With r2SCAN+rVV10, we obtain for an orthorhombic SmIrSb(3 0 1) slab [Pnma] a work function Φ of 3.5 eV. With r²SCAN, we obtain for an orthorhombic Sc3Ni2Zn9(0 0 1) slab [Immm] (nonmagnetic calculation) a work function Φ of 3.6 eV. With r2SCAN+rVV10, we obtain for a hexagonal In2Nb3Se4S2(0001) slab [P-6m2] a work function Φ of 5.7 eV. Calculations on a monoclinic Ni4Ge3Si(2 1 0) slab [P21/m] (nonmagnetic calculation) with r²SCAN yield a work function Φ of 5.0 eV. With r²SCAN, we obtain for the (103) surface of Gd2BiO2 [I4/mmm] a work function Φ of 3.3 eV. With r²SCAN, we obtain for a tetragonal WNi6Al(1 1 2) slab [P4/mmm] (nonmagnetic calculation) a work function Φ of 5.0 eV. Calculations on a monoclinic Hf2ZrC2(1 3 1) slab [C2/m] with r²SCAN yield a work function Φ of 3.5 eV. Calculations on the (131) surface of Mn2CoAl2B2 [Cmmm] with r²SCAN yield a work function Φ of 4.5 eV. Calculations on a rhombohedral Y2CTe(10-17) slab [R-3m] with r²SCAN yield a work function Φ of 4.2 eV. With r²SCAN, we obtain for a tetragonal LaIr2Al2(2 0 1) slab [P4/nmm] a work function Φ of 3.8 eV. With r²SCAN, we obtain for the (101) surface of Hf3TaN2 [Cmcm] a work function Φ of 4.0 eV. Calculations on a tetragonal Nb5AlSn2(2 1 1) slab [I4/mcm] with r²SCAN yield a work function Φ of 3.8 eV. With r²SCAN, we obtain for a trigonal Pd2In3(01-12) slab [P-3m1] a work function Φ of 4.5 eV. Calculations on a monoclinic Nb10C7(1 5 1) slab [C2/m] with r²SCAN yield a work function Φ of 3.8 eV. With r²SCAN, we obtain for an orthorhombic Ta2BC(1 0 1) slab [Cmcm] a work function Φ of 4.0 eV. With r²SCAN, we obtain for the (100) surface of Ag6ZnIn2 [P42/mnm] a work function Φ of 4.2 eV. With r²SCAN, we obtain for the (211) surface of ZrGe [Pm-3m] a work function Φ of 3.9 eV. With PBEsol, we obtain for a tetragonal HfAu(1 1 0) slab [P4/nmm] a work function Φ of 4.5 eV. Calculations on an orthorhombic Hf2ZrO(1 1 0) slab [Cmmm] with r²SCAN yield a work function Φ of 3.6 eV. With r²SCAN, we obtain for a tetragonal PtAg8(3 0 1) slab [I4/mmm] a work function Φ of 4.5 eV. Calculations on a tetragonal Sr4CaSi3(1 0 2) slab [I4/mcm] with r²SCAN yield a work function Φ of 2.8 eV. With r²SCAN, we obtain for an orthorhombic VCoB3(1 5 1) slab [Cmcm] (nonmagnetic calculation) a work function Φ of 4.8 eV. With r²SCAN, we obtain for the (10-10) surface of Pd2InGa [P63/mmc] a work function Φ of 4.1 eV. Calculations on a rhombohedral Hf3Al4C6(0001) slab [R-3m] with r²SCAN yield a work function Φ of 4.2 eV. With r²SCAN, we obtain for the (110) surface of Ru2TcGa [Fm-3m] a work function Φ of 4.7 eV. Calculations on an orthorhombic NbWSe4(0 1 0) slab [Pmmn] with r2SCAN+rVV10 yield a work function Φ of 5.6 eV. Calculations on the (001) surface of MnFe8 [I4/mmm] with r²SCAN yield a work function Φ of 3.8 eV. Calculations on an orthorhombic Sr2Pd5Sb3(0 2 1) slab [Ibam] with r²SCAN yield a work function Φ of 4.0 eV. Calculations on the (210) surface of Co2GeAs [P21/c] (no spin) with PBEsol yield a work function Φ of 4.8 eV. Calculations on a Heusler Co2ZrAl(3 3 1) slab with r²SCAN yield a work function Φ of 3.7 eV. Calculations on the (112) surface of Fe8In2Si [C2/m] with r²SCAN yield a work function Φ of 4.6 eV. With PBEsol, we obtain for a tetragonal Pd3Pt2(0 0 1) slab [I4/mmm] a work function Φ of 5.2 eV.